Calculated properties

formula	space group	case	theory	volume [Å³ per atom]
CaGe4O9	C2	+1% biaxial strain in the (010) plane	LDA	11.8
InMnAgTe3	P1	+3% biaxial strain in the (100) plane	PET-OMat-S (machine-learned potential)	34.5